## wurtzite CdS in P63mc, (11-20) surface, 8.2 Å film
DFT (PBEsol) results
surface energy γ: 0.4 J/m2

## MoHfSi(001) surface in Pnma, 4.1 Å thick film
SevenNet-0 (machine-learned potential) results
surface energy γ: 2.3 J/m2

## In3PAsSb(010) surface in Cm, 8.9 Å thick film
WC results
remark: doubtful: it includes the strain energy of another functional's geometry
surface energy γ: 0.5 J/m2

## Zn5S4Te(100) surface in I-4m2, 7.9 Å thick film
DFT (PBE) results
surface energy γ: 0.3 J/m2

## ZnCuAgPt(110) surface in Pmm2, 4.5 Å thick film
DFT (r2SCAN) results
surface energy γ: 1.2 J/m2

## AlScN2(11-20) surface in R-3m, 9.1 Å thick film
PET-OMat-S (machine-learned potential) results
surface energy γ: 2.5 J/m2

## ZrTiO4 in C2/m, (001) surface, 12.9 Å film
PET-MAD-S 1.6 (machine-learned potential) results
surface energy γ: 1.3 J/m2

## YP in Fm-3m, (001) surface, 5.6 Å film
DFT (PBEsol) results
surface energy γ: 0.9 J/m2

## fluorite-type cobalt disilicide(111) surface in Fm-3m, 12.4 Å thick film
DFT-LDA results
remark: doubtful: it includes the strain energy of another functional's geometry
surface energy γ: 1.7 J/m2

## VTi4CN4(001) surface in Immm, 22.3 Å thick film
PET-MAD-S 1.6 (machine-learned potential) results
surface energy γ: 3.0 J/m2

## Pt2InAs in Pmn21, (100) surface, 7.4 Å film
DFT (PBE) results
remark: doubtful: it includes the strain energy of another functional's geometry
surface energy γ: 1.0 J/m2

## CuCo4(001) surface in Immm, 6.1 Å thick film
MEAM (force field) results
surface energy γ: 2.0 J/m2

## zinc blende indium monophosphide(110) surface in F-43m, 12.6 Å thick film
DFT (PBEsol) results
remark: doubtful: it includes the strain energy of another functional's geometry
surface energy γ: 0.7 J/m2
experiment: surface energy 0.86 J/m² (single crystal, (110) face, indentation bend fracture)

## WLa2O6(11-20) surface in R-3, 9.6 Å thick film
MACE-MPA-0 (machine-learned potential) results
surface energy γ: 0.8 J/m2

## ZnCd2SSe2(010) surface in Cm, 6.3 Å thick film
PET-OMAD-S (machine-learned potential) results
surface energy γ: 0.4 J/m2

## Zr2CN(11-20) surface in R-3m, 4.9 Å thick film
optB88-vdW results
remark: doubtful: it includes the strain energy of another functional's geometry
surface energy γ: 3.3 J/m2

## Au4Ti(110) surface in I4/m, 13.7 Å thick film
DFT-LDA results
remark: doubtful: it includes the strain energy of another functional's geometry
surface energy γ: 1.7 J/m2

## Co2SrGe2(101) surface in I4/mmm, 11.2 Å thick film
DFT (PBEsol) results
surface energy γ: 1.4 J/m2

## Ruddlesden-Popper Ba2PbO4 in I4/mmm, (001) surface, 6.7 Å film
SevenNet-l3i5+D3(BJ) (machine-learned potential) results
surface energy γ: 0.7 J/m2

## AlGa2PAs2(11-20) surface in P3m1, 4.0 Å thick film
DFT (PBE) results
surface energy γ: 0.5 J/m2

## O3-type sodium thiochromite(11-20) surface, 8.8 Å thick film
DFT (PBEsol) results
surface energy γ: 0.9 J/m2

## KAsF6 in R-3, (11-20) surface, 3.7 Å film
PET-MAD-S 1.6+D3(BJ) (machine-learned potential) results
surface energy γ: 0.2 J/m2

## NbScY2O7(010) surface in Cm, 9.6 Å thick film
DFT (PBE) results
surface energy γ: 1.2 J/m2

## HfTiO4 in Pmma, (100) surface, 3.9 Å film
PET-OMAD-S (machine-learned potential) results
surface energy γ: 0.8 J/m2